Ir dissolved in TaSi₂ in P6₂22 (rich limits from the elemental reference phases or the onset of spontaneous vacancy formation, neglecting secondary compound phases) was studied in PBEsol on r2SCAN geometries (remark: the same calculation in r2SCAN missed its lab check), where its Q (V_Si mechanism, equilibrium, Ta-rich, from the most stable site) equals 2.11 eV and its Si-rich equilibrium activation enthalpy of diffusion via V_Si, with its most stable site as the zero of energy equals 4.56 eV.

Chlorine in an interstitial position in diamond cubic Si (charge 0, spin 1/2, about C2 symmetry, nucleus: Si with 4 Si at 2.35 to 2.36 Å, 4.46 Å from the atom with the most spin, mean of 2 alike) was studied in DD-PBE0 on HSE06 geometries (remark: the cell is far too small for this state; sensitive to the k-mesh), where its atomic spin population (Voronoi partitioning) equals 0.005 electrons.

the acac* → CH₃C(O)CHC(CH₂)O* + H* step on the Al/Ru-terminated (110) facet of RuAl (acac: acetylacetonate) was studied in harmonic transition-state theory on r2SCAN+rVV10//rev-vdW-DF2 (remark: the same calculation in rev-vdW-DF2 missed its lab check on barriers; the slab's lower magnetic state isn't used), where its log10(k_f/s⁻¹) at 200 °C equals 10.8, its log10(k_f/s⁻¹) at 300 °C equals 11.2, its log10(k_f/s⁻¹) at 400 °C equals 11.4 and its log10 k_b (s⁻¹ per site, unit coverages) at 300 °C equals 7.6.

Within HSE06, a complex of magnesium at the silicon position and titanium at the silicon position in 4H-SiC (4H, charge state 0, S = 1, kk configuration on the Si sublattice, approx. C1 symmetry) (remark: the ground state is unsure) is found to have a sum of C atomic spin populations of 1.81 electrons, a sum of Mg atomic spin populations of 0.10 electrons, a sum of Si atomic spin populations of 0.06 electrons and a sum of Ti atomic spin populations of 0.03 electrons.

Within HSE06-D3//r2SCAN+rVV10, HNMe2 adsorbed on GaAs(110), with one OH on each top Ga and one H on each top As (coverage 0.74 per nm², reacted: C2H8N (with H from the surface, unbound)) (remark: not checked against measurements; the surface is metastable, as it has a lower form; other products may be lower) is found to have a reaction energy for chemisorption from the gas, with reaction at the surface (negative = exothermic) of -1.67 eV.

The reaction CH2* → CH* + H* (decomposition of an adsorbed fragment; the group's H moves to a surface Ge atom that is two bonds from its site) bridging the two atoms of one dimer (Ge and Ge) on otherwise bare Si(001) 2×1 surface whose outermost layer is Ge (simulation cell of area 2.36 nm²) was studied in r2SCAN+rVV10 (remark: not checked against measurements), where its ΔE_rxn (product minus reactant energy) equals 1.23 eV and its reaction energy (to the product, at the best site found) equals 1.08 eV.

Within HSE06+D3(BJ), an O vacancy near the interface of amorphous HfO₂ on monolayer WSe₂ (a-HfO₂ side, 3.2 Å from interface 1, site with 3 Hf nearest neighbors) (remark: one site in one model; a nearby site is lower; a lower state of another sort isn't counted; the defect moves or rebonds away from this site; a lower structure may be missing; this method missed its lab check) is found to have a frozen-geometry +1 → +2 transition level above the valence-band top of monolayer WSe₂ of 1.16 eV, a reorganization energy in the final charge state, q = +1 → +2 of 0.23 eV and a 1D configuration coordinate offset ΔQ, charge states +2/+1 of 2.6 amu^½ Å.

Within PBEsol on HSE06 geometries, a complex of nitrogen at the oxygen position and yttrium at the hafnium position in HfZrO₄ in Pc (polar orthorhombic phase, Hf and Zr in alternate (001) planes, charge +3, spin 1/2, on the O site with 2 Hf and 1 Zr at a mean 2.11 Å, about C1 symmetry, nucleus: Y with 7 O at 2.09 to 2.77 Å and 1 N at 2.34 Å, part of the defect, 2.34 Å from the atom with the most spin) (remark: the isotropic part lacks core polarization) is found to have an isotropic part of the ⁸⁹Y hyperfine tensor of -2.76 MHz and an Y-89 axial HFCC b (A∥ = a_iso + 2b) of -3.27 MHz.

Within PBEsol on r2SCAN geometries, a struck S lattice atom in WS₂ (2H stacking, PKA with 3 bonded W, 150-atom cell, 0 K, lattice from r2SCAN+rVV10, launched along [-1 0.24 0.76 0.03] (38° from a bonded neighbour), path 0.9 Å from the S atom 3.0 Å in front, one trajectory with 20.6 eV recoil energy) (remark: not checked against measurements) is found to have a trajectory's peak potential energy above that of the defect-free crystal of 15.19 eV.

polar orthorhombic (Pca21) Hf₀.₅Zr₀.₅O₂ with Eu on 12.5% of the cation sites and compensating vacancies on 3.12% of the O sites (zero external stress, random alloy modelled by one Hf₁₄Zr₁₄Eu₄O₆₂ SQS) was studied in HSE06 (remark: not checked against measurements), where its cell length a equals 5.282 Å, its cell length b equals 5.096 Å and its lattice constant c equals 5.148 Å.

Within r2SCAN+rVV10, polar orthorhombic (Pca21) HfO2 with Sc on 6.25% of the cation sites and compensating vacancies on 1.56% of the O sites (clamped to the polar phase's (111) plane at -1% biaxial strain, in its own lowest orientation, one quasi-random Hf30Sc2O63 cell) (remark: not checked against measurements) is found to have a pseudocubic short-axis length of 5.007 Å, a pseudocubic lattice parameter b_pc, with a_pc ≤ b_pc ≤ c_pc of 5.039 Å and a longest cell edge in the pseudocubic setting of 5.199 Å.

the aqueous reaction of water with the AlP model cluster AlCl₂(H₂O)-PH₂ that breaks the Al–P bond (microsolvated by 3 additional waters, hydrolysis in pure water) was studied in ωB97M-V/SMD//B3LYP-D4 (remark: this method missed its lab check; the change with temperature is unreliable; the metal has fewer neighbors than in many solids, so may react far more easily than its film; the metal may hold too few waters; ωB97M-V's barriers on metals are below measured ones), where its maximum Gibbs energy rise from the reactants or any minimum to a later transition state at 80 °C equals 40.7 kJ mol⁻¹, its log10 of the pseudo-first-order Eyring rate constant per bond in s⁻¹ at 80 °C in pure water equals 6.9, its maximum Gibbs energy rise from the reactants or any minimum to a later transition state at 160 °C equals 54.7 kJ mol⁻¹ and its log10 of the pseudo-first-order Eyring rate constant per bond in s⁻¹ at 160 °C in pure water equals 6.4.

Within r²SCAN, PtAl₂ in Fm-3m (fluorite structure, [100] tension at a constant hydrostatic pressure of 4 GPa, other stress components relaxed, stress and strain relative to the hydrostatic state) (remark: past the first instability in r2SCAN) is found to have a relative change in volume ΔV/V_0 under 55% tensile strain of 16.7 %, a relative change in volume ΔV/V_0 under 57.5% tensile strain of 17.8 %, a relative change in volume ΔV/V_0 under 60% tensile strain of 18.8 % and a relative change in volume ΔV/V_0 under 62.5% tensile strain of 19.8 %.

Within HISS, nitrogen in an interstitial position in corundum (Al₂O₃) (net spin moment: 1 μB for charge 0, 0 μB for charge -1, metastable defect configuration for charge -1) (remark: such values missed their lab check) is found to have a vertical emission energy for radiative capture of an electron by the defect in charge state 0 of 3.16 eV, a vertical optical ionization energy, electron to the conduction band, initial charge state -1 of 6.64 eV, a vertical optical emission energy, defect to valence band, charge -1 before capture of 2.81 eV and a vertical absorption energy for exciting a valence band electron to the defect at charge 0 of 6.28 eV.

The etch step *OH + *OH → *O + H2O(g) (H2O forming from OH and a neighbouring OH; once the site has reacted with 2 HF) on adsorbate-free m-WO₃(001) (cell area 1.08 nm²) was studied in ωB97M-V//r2SCAN+rVV10 (remark: not checked against measurements; the initial surface may have a lower form), where its activation energy equals 1.04 eV and its reverse barrier from the adsorbed products equals 1.23 eV.

A Zn atom (bonded to 5 O; 3.99 Å from the defect) at an O vacancy (charge +2; the missing O was bonded to 4 Ga; nearest metals Ga at 2.0 Å, Ga at 2.1 Å, Ga at 2.3 Å, Ga at 2.4 Å and Ga at 3.6 Å) in amorphous oxide of Ga and Zn in the atomic ratio 5:1 was studied in r²SCAN (remark: not checked against measurements; a learned potential made the glass; without the cell's charged background, about 0.2 eV higher per unit of positive charge; with the core hole its sign may differ), where its Zn 1s XPS binding energy shift (initial-state approximation) referenced to the mean of all Zn sites in the defect-free film equals 0.12 eV and its change in the atom's initial-state Zn 1s binding energy on introducing the defect equals 0.17 eV.